At the PET-OMat-S (machine-learned potential) level, CoPtCu (P3m1) shows a lowest optical-branch frequency at the BZ center (negative for an imaginary mode) of 88.55 cm-1.
According to PET-MAD-S 1.6 (machine-learned potential), SnGeSi$_{2}$O$_{8}$ (#12) has a bulk elastic modulus of 259 GPa.
At the GGA-PBE level, Hf3SnO8 (Amm2) shows a lattice parameter a of 3.572 Å, a cell length b of 7.235 Å, a unit-cell parameter c of 10.62 Å, a crystallographic density D$_{x}$ of 9.461 g/cm^3, a nearest-neighbor distance averaged over all atoms of 2.049 Å and a minimum first-shell distance around Sn of 2.049 Å.
At the EAM (force field) level, δ-Ni2Al3 (P-3m1) shows a cell volume per atom of 15.7 Å³/atom.
At the GGA-PBE level, Cd$_{2}$STe (#115) (under biaxial strain of +1% in the (110) plane) shows a lowest optical-branch frequency at the BZ center (negative for an imaginary mode) of 41.81 cm-1.
According to r2SCAN meta-GGA, GeSi$_{2}$ (#12) (+1.5% strain applied along the [100] axis) has a calculated min. direct gap of 0.543 eV.
According to PET-OMat-S (machine-learned potential), HfZr$_{2}$VN$_{4}$ (#12) has a cell volume per atom of 11.3 Å³/atom.
At the MACE-MPA-0 (machine-learned potential) level, InCuO (Aem2) (-1.5% uniaxial strain along [100]) shows a cell volume per atom of 17.4 Å³/atom.
At the SevenNet-0 (machine-learned potential) level, Sc$_{2}$InGaO$_{6}$ (#8) shows a bulk elastic modulus of 128 GPa.
According to GGA-PBE, WN$_{2}$ (#227) (+3% strain applied along the [001] axis) has a lowest optical-branch frequency at the BZ center (negative for an imaginary mode) of 79.90 cm-1.
According to PET-OMAD-S (machine-learned potential), PdCu$_{7}$ (#25) has a cell volume per atom of 11.8 Å³/atom.
According to PW91, cubic ZrO$_{2}$ (remark: doubtful: it includes the strain energy of another functional's geometry) has a heat of formation of -3.49 eV per atom. Experimentally, ZrO2 (phase not stated) has a formation enthalpy of -1096.7 kJ/mol.
According to GGA-PBEsol, TiSi2O6 (C2) has a low-frequency dielectric constant of 5.6.
According to GGA-PBEsol, TiW (#65) (-1.5% strain applied along the [010] axis) has a lowest optical-branch frequency at the BZ center (negative for an imaginary mode) of 153.0 cm-1.
According to GGA-PBE, GeSi$_{2}$N$_{4}$ (#6) (under biaxial strain of +1.2% in the (100) plane) has a harmonic mean of the directional hole effective masses of 1.155 m_0 and an average in-plane stress (tensile positive) of 4.811 GPa.
According to r2SCAN meta-GGA, a sheet of WS2 (remark: without LO-TO splitting) has a maximum zone-center phonon frequency (no LO-TO splitting) of 436 cm-1.